Calculated properties

Q: What does r2SCAN give for Si_Al (4-fold site) in Y2Cu4GaAl3 [C222, #21] (sublattice concentration 1/9)?
A: The ΔE_sub is -0.03 eV.

Q: What does r2SCAN give for neutral V_Zn (site 1 of 2) in Cd2Hg3Zn2Te7 [Cm, #8] (42-atom host supercell)?
A: The average outward movement of the atoms coordinating the defect site is -0.053 Å and the largest atomic shift in the host crystal is 0.267 Å.

Task: estimate the PET-OMat-S (machine-learned potential) result for PuCl3 (plutonium trichloride) [P63/m, #176].
Answer: heat of formation -2.18 eV per atom
In experiments on PuCl3 (P63/m), the formation enthalpy is -2.49 eV/atom (hexagonal).

Q: What does PBEsol give for a film with its surfaces parallel to the (111) planes of Cs2MnBr6 (film thickness ~12 Å, plane indexed on the ordered lattice, Rb replacing the outermost Cs atoms)?
A: The net spin moment is 0.33 μB per atom.